Simulation summary

According to r²SCAN ΔSCF, a La-on-Zr substitution complexed with an O-site vacancy in baddeleyite (zirconium dioxide) (charge +1, on the O site with 3 Zr at 2.05 to 2.16 Å, atom: Zr with 6 O at 2.04 to 2.16 Å, 2.3 Å from the defect) (remark: such values missed their lab check, which had only other elements) has a Zr 3d core-electron binding energy shift (ΔCEBE) relative to the pristine lattice of 0.36 eV, an initial-state Zr 3d binding-energy shift with respect to the pristine crystal of 0.34 eV and a ΔE_B(Zr 3d) due to final-state effects (vs. the pristine host) of 0.02 eV.

According to PBEsol ΔSCF on HSE06 geometries, a Zr atom (bonded to 6 O at 1.96 to 2.24 Å; 2.5 Å from the defect's centre; 0.7 Å into the amorphous ZrO2 from the interface) at an O vacancy (charge +2; 0.9 Å into the amorphous Al2O3 from the interface) in a stack of amorphous ZrO₂ on an amorphous Al₂O₃ substrate (remark: atoms' shifts narrowly missed their lab check; one small model of the interface; includes a wider rearrangement of the stack; atoms move off their sites) has a Zr 3d binding energy shift with respect to the same atom without the defect of -0.08 eV, a Zr 3d core-level shift in the initial-state approximation, with respect to the same atom in the absence of the defect of -0.16 eV and a final-state component of the Zr 3d CLS vs. the same atom in the defect-free cell of 0.08 eV.

According to r²SCAN ΔSCF, a N-on-O substitution complexed with a Zr-on-La substitution in hexagonal lanthana (space group P3̄m1) (charge -2, on the O site with 6 La at 2.73 Å, atom: Zr with 1 N at 2.09 Å and 4 O at 2.09 to 2.41 Å, part of the defect) (remark: such values missed their lab check, which had only other elements) has a Zr 3d core-level binding energy shift relative to substitutional Zr on the La site in charge state +1 of -2.49 eV, an initial-state Zr 3d binding-energy shift with respect to the Zr_La defect with charge +1 of -1.61 eV and a core-hole screening contribution to the Zr 3d binding-energy shift with respect to substitutional Zr_La with charge +1 of -0.88 eV.